First-principles data

1. Si on Hf's site near the interface of monoclinic HfO2(001) on amorphous SiO2, 3.9 Å into the monoclinic HfO2 from interface 1, at a site bonded to 7 O: TASK (remark: one site in one model; the same calculation in HSE06 missed its lab check) defect level (0/-2) measured from the valence band edge of monoclinic HfO2 4.83 eV